Computed values

gas-phase ligand exchange between NiCl$_2$ and GeH$_4$ to form NiHCl and GeH$_3$Cl
functional: PW6B95-D3(BJ)//ωB97X-D3(BJ)
remark: not checked against measurements
ΔH$_{rxn}$ at 298 K: 82.1 kJ mol⁻¹

gas-phase protolysis WH(NH2)Cp2 + NH3 → W(NH2)2Cp2 + H2
functional: ωB97M-V//ωB97X-D3(BJ)
remark: this method missed its lab check on transition metals' reaction enthalpies
ΔH$_{rxn}$ at 298 K: 45.9 kJ mol⁻¹
molar Gibbs energy change on reaction at 100 °C and a pressure of 1 bar: 62.3 kJ mol⁻¹
molar Gibbs energy change on reaction at 200 °C and a pressure of 1 bar: 66.2 kJ mol⁻¹
molar Gibbs energy change on reaction at 300 °C and a pressure of 1 bar: 69.7 kJ mol⁻¹
molar Gibbs energy change on reaction at 400 °C and a pressure of 1 bar: 72.9 kJ mol⁻¹

gas-phase ligand exchange between WH$_2$(O)F$_2$ and BH$_3$ to form WH$_3$(O)F and BH$_2$F
functional: PBE0-D3(BJ)//ωB97X-D3(BJ)
remark: not checked against measurements
ΔH$_{rxn}$ at 298 K: -61.4 kJ mol⁻¹

gas-phase reaction Hf(N(CH3)2)3Cp + SiH(NH2)3 → HfH(N(CH3)2)3 + Si(NH2)3(cyclo[CHCHCHCHCH]), second reactant: a molecular model of a hydride on nitride; surface modeled: silicon nitride
functional: r²SCAN-D4//ωB97X-D3(BJ)
remark: not checked against measurements
ΔH$_{rxn}$ at 298 K: 145.2 kJ mol⁻¹

the gas-phase protolysis Si(CH3)3(OH) + H2O → Si(CH3)2(OH)2 + CH4
functional: ωB97M-V//ωB97X-D3(BJ)
ΔH$_{rxn}$ at 298 K: -116.1 kJ mol⁻¹
molar Gibbs energy change on reaction at 100 °C and a pressure of 1 bar: -110.7 kJ mol⁻¹
molar Gibbs energy change on reaction at 200 °C and a pressure of 1 bar: -109.1 kJ mol⁻¹
molar Gibbs energy change on reaction at 300 °C and a pressure of 1 bar: -107.4 kJ mol⁻¹
molar Gibbs energy change on reaction at 400 °C and a pressure of 1 bar: -105.7 kJ mol⁻¹

Al(CH$_3$CH(CH$_3$)O)(CH$_3$)$_2$ + PH$_3$ → Al(CH$_3$)$_2$(PH$_2$) + CH$_3$CH(CH$_3$)OH (gas phase)
functional: PBE0-D3(BJ)//ωB97X-D3(BJ)
ΔH$_{rxn}$ at 298 K: 84.2 kJ mol⁻¹

abstraction reaction SiH(CH$_3$)$_3$ + F → Si(CH$_3$)$_3$ + HF in the gas phase
functional: PW6B95-D3(BJ)//ωB97X-D3(BJ)
ΔH$_{rxn}$ at 298 K: -169.6 kJ mol⁻¹

gas-phase reaction ZrCl$_4$ + CH$_3$SH → Zr(CH$_3$S)Cl$_3$ + HCl
functional: PW6B95-D3(BJ)//ωB97X-D3(BJ)
remark: the same calculation in ωB97M-V missed its lab check on transition metals' reaction enthalpies
ΔH$_{rxn}$ at 298 K: 57.7 kJ mol⁻¹

gas-phase conversion of MoO$_2$Br$_2$ to MoO$_2$(SiCl$_3$)Br via silylation by Si$_2$Cl$_6$ with release of SiBrCl$_3$
functional: CCSD(T)//ωB97X-D3(BJ)
remark: not checked against measurements; a species has a lower, rearranged form
ΔH$_{rxn}$ at 298 K: 37.3 kJ mol⁻¹

gas-phase ligand exchange between WH$_2$Br$_3$ and AlH$_3$ to form WH$_3$Br$_2$ and AlH$_2$Br
functional: PW6B95-D3(BJ)//ωB97X-D3(BJ)
remark: not checked against measurements; strong spin-orbit coupling is left out
ΔH$_{rxn}$ at 298 K: -40.8 kJ mol⁻¹

gas-phase reaction IrH$_2$F$_4$ + H$_2$ → IrH$_3$F$_3$ + HF
functional: r²SCAN-D4//ωB97X-D3(BJ)
remark: the same calculation in ωB97M-V missed its lab check on transition metals' reaction enthalpies; a species has a lower, rearranged form; strong spin-orbit coupling is left out; a species is a high-lying quartet, not what would really form
ΔH$_{rxn}$ at 298 K: 49.5 kJ mol⁻¹

the gas-phase ligand exchange CuCl + GeH4 → CuH + GeH3Cl
functional: PBE0-D3(BJ)//ωB97X-D3(BJ)
remark: not checked against measurements
ΔH$_{rxn}$ at 298 K: 51.7 kJ mol⁻¹

the gas-phase abstraction Al(C2H5)3 + Cl → Al(CH3CH)(C2H5)2 + HCl
functional: ωB97M-V//ωB97X-D3(BJ)
ΔH$_{rxn}$ at 298 K: -45.4 kJ mol⁻¹
molar Gibbs energy change on reaction at 100 °C and a pressure of 1 bar: -57.3 kJ mol⁻¹
molar Gibbs energy change on reaction at 200 °C and a pressure of 1 bar: -60.8 kJ mol⁻¹
molar Gibbs energy change on reaction at 300 °C and a pressure of 1 bar: -64.3 kJ mol⁻¹
molar Gibbs energy change on reaction at 400 °C and a pressure of 1 bar: -67.8 kJ mol⁻¹

gas-phase silylation NbH3Cp2 + SiH4 → NbH2(SiH3)Cp2 + H2
functional: r²SCAN-D4//ωB97X-D3(BJ)
remark: not checked against measurements
ΔH$_{rxn}$ at 298 K: -31.5 kJ mol⁻¹

the gas-phase protolysis Hf(CH3O)4 + HCOOH → Hf(CH3O)3(HCOO) + CH3OH
functional: CCSD(T)//ωB97X-D3(BJ)
remark: the same calculation in ωB97M-V missed its lab check on transition metals' reaction enthalpies
ΔH$_{rxn}$ at 298 K: -36.0 kJ mol⁻¹

homogeneous gas-phase abstraction Rh(η5-C5H4Et)(CO)2 + OH → Rh(cyclo[C(CH$_2$CH$_2$)CHCHCHCH])(CO)$_2$ + H$_2$O
functional: PW6B95-D3(BJ)//ωB97X-D3(BJ)
remark: the same calculation in ωB97M-V missed its lab check on transition metals' reaction enthalpies
ΔH$_{rxn}$ at 298 K: -65.8 kJ mol⁻¹